When a substitutional Mn impurity at the Si site (MnSi) in 4H-SiC in P6<sub>3</sub>mc (4H structure, k site of the Si sublattice, defect charge -2, 5 unpaired spins, scattering by free electrons and holes omitted, mean over crystal directions) is calculated with PBEsol (partly with r²SCAN force constants) + T-matrix and Boltzmann transport (remark: the same calculation in r2SCAN missed its lab check on dopants that give free carriers; the defect's scattering is probably a little low; leaves out scattering by the defect's spin or reorientation), the phononic thermal conductivity at room temperature with 1 × 10¹⁷ defects per cubic centimeter is 424 W/m·K, the phonon thermal conductivity at room temperature and a defect density of 1 × 10¹⁸ cm⁻³ is 409 W/m·K, the 300 K lattice thermal conductivity at a defect density of 1E19 cm-3 is 339 W/m·K, the κ<sub>L</sub> at room temperature with 1 × 10²⁰ defects/cm³ is 198 W/m·K and the lattice part of the thermal conductivity at room temperature with 1 × 10²¹ defects per cm³ is 90.1 W/m·K.